[DFT (r2SCAN)] diffusion of the pair of substitutional S and a vacancy on Sc sites along the Σ5 (210)[001] symmetric tilt grain boundary in L12 Al3Sc (remark: not checked against measurements): energy of the defect at the boundary minus that of the same defect in bulk Al3Sc = -1.32 eV
[RPBE] diffusion of the pair of substitutional Cl and a vacancy on Al sites along the coincidence interface of Al3Sc(111) with Ru(0001), matched at 3:13 surface cells, rotated by 16.1°, Ru strained by 2.7% and 2.7% (remark: the same calculation in r2SCAN missed its lab check; an idealized interface): energy of the defect at the boundary minus that of the same defect in bulk Al3Sc = -1.08 eV